Computed values

compound	system	theory	remark	infrared intensity (per cell, field normal to the surface) [km/mol]
alpha-cristobalite SiO2 (101) surface carrying 4.9 × 10¹⁴ single silanols/cm²	band of the wag of CH2 bonded to two C (mixed with the C-C stretch of CH2 bonded to two C; C-C stretch of CH bonded to two C and Ir; the lower in wavenumber of 2 such; one mode per cell) at the reacting site after the step O-H* + Ir(MeCp)(chd) → O-Ir(chd)* + MeCpH (chd = 1,3-cyclohexadiene), simulation cell of 1.6 nm²	rev-vdW-DF2	not checked against measurements; the product may have lower forms	0.6